Calculated properties

K2AlF5·H2O (Cmcm, no. 63) was studied in r2SCAN, where its gap slope with pressure equals 181 meV/GPa, its calculated gap slope with log volume equals -3.88 eV, its calculated least direct gap slope with log volume equals -3.88 eV and its hydrostatic bulk modulus equals 21.4 GPa.
Within r2SCAN+rVV10, C2H3KS3 (P2_1/c, no. 14) is found to have a gap slope with pressure of -69.0 meV/GPa, a calculated gap slope with log volume of 0.82 eV, a calculated least direct gap slope with log volume of 0.71 eV and a hydrostatic bulk modulus of 12.0 GPa.